When Br1 Ir1 Se2 (P2$_1$/c) is calculated with r2SCAN+D4, the D$_{calc}$ is 7.94 g/cm^3 and the formation energy ΔE$_{cp}$ relative to the most competing phases is 24 meV atom⁻¹. When antimony telluride (I4/m) is calculated with r2SCAN+D4, the D$_{calc}$ is 6.61 g/cm^3, the formation energy ΔE$_{cp}$ relative to the most competing phases is 154 meV atom⁻¹ and the DOS at the Fermi level is 0.52 per eV per atom. Experiment gives Sb2Te3 (rhombohedral, R-3m) a density of 6.5 g/cm³. We ran r2SCAN+U+rVV10 on orthorhombic perovskite sodium manganese trifluoride and found that its D$_{calc}$ is 3.61 g/cm^3 and its formation energy ΔE$_{cp}$ relative to the most competing phases is -8 meV atom⁻¹. In experiments on it, the density is 3.492 g/cm³ (X-ray density). When hexagonal lithium phosphide (P6$_3$/mmc) is calculated with LAK, the D$_{calc}$ is 1.48 g/cm^3 and the formation energy ΔE$_{cp}$ relative to the most competing phases is -126 meV atom⁻¹. Measurements on it find a density of 1.43 g/cm³ (Na3As type, 298 K). When Ge3 Ni5 Sr1 (Cmcm) (nonmagnetic calculation) is calculated with r2SCAN, the D$_{calc}$ is 7.39 g/cm^3, the E$_{coh}$ per atom is 4.51 eV atom⁻¹ and the DOS at the Fermi level is 0.48 per eV per atom. We ran r2SCAN on Au2 Bi2 U1 (P6$_3$/mmc) and found that its D$_{calc}$ is 12.33 g/cm^3, its E$_{coh}$ per atom is 3.59 eV atom⁻¹ and its DOS at the Fermi level is 0.756 per eV per atom. We ran r2SCAN+rVV10 on ordered Cs$_{0.5}$Rb$_{0.5}$ScBr$_3$ (P$\bar{6}$m2) and found that its D$_{calc}$ is 4.15 g/cm^3, its formation energy ΔE$_{cp}$ relative to the most competing phases is 3 meV atom⁻¹, its E$_{coh}$ per atom is 3.81 eV atom⁻¹ and its DOS at the Fermi level is 0.12 per eV per atom. When Ca1 Cd2 Sb2 (P$\bar{3}$m1) is calculated with r2SCAN+rVV10, the D$_{calc}$ is 5.94 g/cm^3, the formation energy ΔE$_{cp}$ relative to the most competing phases is -56 meV atom⁻¹ and the E$_{coh}$ per atom is 2.67 eV atom⁻¹. When Ba3 Ge2 N2 (P2$_1$/m) is calculated with PBE, the D$_{calc}$ is 5.27 g/cm^3, the formation energy ΔE$_{cp}$ relative to the most competing phases is -16 meV atom⁻¹, the E$_{coh}$ per atom is 3.99 eV atom⁻¹ and the DOS at the Fermi level is 0.22 per eV per atom. We ran r2SCAN on Co1 O4 Zn3 (Pmn2$_1$) and found that its D$_{calc}$ is 5.62 g/cm^3, its formation energy ΔE$_{cp}$ relative to the most competing phases is 32 meV atom⁻¹, its E$_{coh}$ per atom is 4.06 eV atom⁻¹ and its DOS at the Fermi level is 0.02 per eV per atom. When Al1 F6 K1 Li1 Rb1 (F$\bar{4}$3m) is calculated with PBE, the D$_{calc}$ is 3.39 g/cm^3 and the E$_{coh}$ per atom is 4.53 eV atom⁻¹. When Pt2 Ti1 (P6$_4$22) is calculated with PBE, the D$_{calc}$ is 15.39 g/cm^3, the formation energy ΔE$_{cp}$ relative to the most competing phases is 69 meV atom⁻¹, the E$_{coh}$ per atom is 6.30 eV atom⁻¹ and the DOS at the Fermi level is 0.99 per eV per atom.